Relaxed structures from a DFT study of the gas-phase protolysis Ga(CH3)3 + CH3CH2OH → Ga(CH3CH2O)(CH3)2 + CH4

They can include metastable forms and fragments. Learned potentials proposed many of the starting structures.

A free molecule (4 C, 1 Ga, 11 H and 1 O atoms, singlet), relaxed in ωB97X-D3(BJ):
17
pbc="F F F"
Ga -0.865 -0.584 -0.353
C -2.681 -0.47 -1.065
H -3.39 -0.226 -0.26
H -3.001 -1.401 -1.557
H -2.736 0.344 -1.807
C 0.594 -1.838 -0.742
H 0.791 -2.472 0.138
H 1.527 -1.299 -0.969
H 0.354 -2.497 -1.59
C 1.641 1.777 0.626
H 1.817 1.37 -0.384
H 2.622 1.931 1.107
H 1.148 2.755 0.517
C 0.768 0.834 1.444
H 1.282 -0.143 1.551
H 0.646 1.236 2.467
O -0.515 0.684 0.875

The reactants' complex (5 C, 1 Ga, 15 H and 1 O atoms, singlet), relaxed in ωB97X-D3(BJ):
22
pbc="F F F"
Ga 0.397 0.395 -0.962
C 0.607 -1.563 -1.243
H 1.029 -2.087 -0.369
H 1.301 -1.739 -2.083
H -0.344 -2.053 -1.511
C -0.762 1.377 -2.246
H -1.662 0.806 -2.535
H -1.086 2.355 -1.852
H -0.208 1.578 -3.179
C 1.8 1.404 0.007
H 2.501 1.866 -0.709
H 1.357 2.223 0.598
H 2.394 0.774 0.688
C -0.065 -0.732 2.399
H -0.122 -1.552 3.131
H -0.017 0.223 2.943
H 0.863 -0.849 1.82
C -1.274 -0.771 1.49
H -1.312 -1.716 0.922
H -2.207 -0.67 2.07
O -1.189 0.336 0.569
H -2.003 0.396 0.054
